Within r2SCAN+rVV10, the reaction Si-C + H2 → Si-H + H-C of one molecule with one Si-C bond in amorphous SiCN:H dielectric whose H atomic fraction is 39% (represented by Si₃₆N₂₂C₂₈H₅₄) (at one 1.89 Å bond picked for a low product, with the attacked Si bonded to 1 H, 1 N and 2 C, and the leaving C to 1 H and 3 Si at angles of 90°, 110° and 146° to the bond, with the molecule beside it, before it reacts) (remark: the glass is a bond-switching model) is found to have a partial charge of the attacked silicon from Bader analysis of 2.83 e, a net atomic charge of the leaving C from Bader analysis of -2.10 e, a QTAIM charge of the molecule's attacking H atom of 0.00 e and a net atomic charge of the transferred H from Bader analysis of -0.01 e.
Within r2SCAN+rVV10, the reaction Si-CH3 + HCl → Si-Cl + CH4 of one molecule with one Si-CH3 bond in porous organosilicate glass (SiCOH) with two methyl groups to three Si (modelled as Si27C18O45H54) (at one 1.84 Å bond picked for a low transition state, with the attacked Si bonded to O at 1.62, O at 1.62, O at 1.63 and C at 1.84 Å, and the leaving C to 3 H and 1 Si at angles of 111°, 111° and 112° to the bond, in the product) (remark: the glass is a bond-switching model) is found to have a partial charge of the attacked silicon from Bader analysis of 3.20 e and a Bader charge on the Cl atom of the molecule of -0.77 e.